Task: estimate the r2SCAN result for Ge [Fd-3m] (in biaxial tension in (110), equal strains in the plane, free along its normal).
Answer: in-plane normal stress σ_[001] at σ_max (+ for tension) 12.0 GPa, in-plane normal stress σ ⊥ [001] at σ_max (+ for tension) 12.6 GPa, smallest germanium–germanium separation at maximum stress between atoms that were neighbours at zero strain 2.58 Å and longest Ge–Ge bond length at peak stress (bonds as defined in the unstrained crystal) 2.81 Å